Calculated properties

Within ωB97X-D3(BJ), the transition state of the gas-phase abstraction Ni(dmap)2 + H → Ni(CH3N(CH3)CH2CH(CH2)O)(dmap) + H2 (doublet path; dmap: 1-dimethylamino-2-propoxide) (remark: spin-contaminated) is found to have an absolute value of the imaginary frequency of 1288 1/cm, a sum of Hirshfeld charges on the atoms of the first reactant of 0.05 e and a total spin population on the atoms of the first reactant of 0.62.

the transition state of the gas-phase ligand exchange RhCp(CO)2 + AlH3 → RhH(CO)2 + AlH2Cp (singlet reaction channel) was studied in ωB97X-D3(BJ), where its absolute value of the imaginary frequency equals 119 1/cm, its rhodium–aluminum interatomic distance for the additional bond joining the reactants equals 2.34 Å, its Mayer bond order of the additional Rh–Al bond between the two reactants equals 0.75 and its sum of Hirshfeld charges on the atoms of the first reactant equals 0.05 e.

Within ωB97X-D3(BJ), the transition state of the gas-phase abstraction Ir(acac)(cod) + OH → Ir(CH3C(O)CHC(CH2)O)(cod) + H2O (doublet path; acac: acetylacetonate, cod: 1,5-cyclooctadiene) is found to have an absolute value of the imaginary frequency of 1115 1/cm, an iridium–oxygen interatomic distance for the additional bond joining the reactants of 2.12 Å, a Mayer bond order of the additional Ir–O bond between the two reactants of 0.52, a sum of Hirshfeld charges on the atoms of the first reactant of 0.09 e and a total spin population on the atoms of the first reactant of 0.98.

Within ωB97X-D3(BJ), the [MoCl₅···Si(NH₂)₄]‡ transition state on the gas-phase pathway to Mo(NH₂)Cl₄ + SiCl(NH₂)₃ (doublet path; second reactant: a molecular model of an amino group; surface modeled: silicon nitride) is found to have an absolute value of the imaginary frequency of 170 1/cm, a sum of Hirshfeld charges on the atoms of the first reactant of -0.05 e and a total spin population on the atoms of the first reactant of 1.00.

Within ωB97X-D3(BJ), the oxidative addition (OA) saddle point of the gas-phase reaction W(CO)₅ + H₂O → WH(OH)(CO)₅ (singlet reaction channel) is found to have an absolute value of the imaginary frequency of 1200 1/cm, a carbon–hydrogen interatomic distance for the additional bond joining the reactants of 1.78 Å, a Mayer bond order of the additional C–H bond between the two reactants of 0.17 and a sum of Hirshfeld charges on the atoms of the first reactant of 0.14 e.

the first-order saddle point on the gas-phase ligand-exchange pathway from Nb(CH₃)₃Cl₂ + Si₂H₆ to NbH(CH₃)₃Cl + SiH₃SiH₂Cl (singlet reaction channel) was studied in ωB97X-D3(BJ), where its absolute value of the imaginary frequency equals 149 1/cm, its niobium–silicon interatomic distance for the additional bond joining the reactants equals 3.21 Å, its Mayer bond order of the additional Nb–Si bond between the two reactants equals 0.22 and its sum of Hirshfeld charges on the atoms of the first reactant equals 0.06 e.

Within ωB97X-D3(BJ), the Al(C₂H₅)₃ + CH₃ → Al(CH₃CH)(C₂H₅)₂ + CH₄ TS (abstraction, gas phase) (reaction path with spin multiplicity 2) is found to have an absolute value of the imaginary frequency of 1484 1/cm, a sum of Hirshfeld charges on the atoms of the first reactant of 0.01 e and a total spin population on the atoms of the first reactant of 0.43.

Within ωB97X-D3(BJ), the activated complex in the gas-phase protolytic reaction between SiF₄ and N₂H₄ that yields SiF₃NHNH₂ and HF (singlet reaction channel) is found to have an absolute value of the imaginary frequency of 702 1/cm and a sum of Hirshfeld charges on the atoms of the first reactant of -0.24 e.